In$_{3}$Te (001) surface in Pnma, No. 62, thickness t = 16.1 Å | BEEF-vdW (remark: doubtful: it includes the strain energy of another functional's geometry) | E$_{surf}$ 0.2 J/m^2
InGa$_{3}$Al$_{2}$N$_{3}$AsP$_{2}$ in P1, No. 1 | hybrid DFT (HSE06) (remark: doubtful: it includes the strain energy of another functional's geometry) | mixing enthalpy with respect to R3 Ga$_{4}$Al$_{2}$N$_{3}$AsP$_{2}$ and R3 In$_{4}$Al$_{2}$N$_{3}$AsP$_{2}$ 47.42 meV atom⁻¹
Zr$_{4}$VCN$_{4}$ in P1, No. 1, neutral N vacancy ($\mathrm{Vac_{N}}$) (site 4 of 4), vs. pure elements, 30 atoms/cell | DFT (PBEsol) | defect formation energy 3.3 eV
La$_{3}$Pt$_{4}$Ge$_{2}$ (010) surface in C2/m, No. 12, thickness t = 8.6 Å | DFT (r2SCAN) | DOS within ~0.2 eV of E$_{F}$ 0.703 states/eV per atom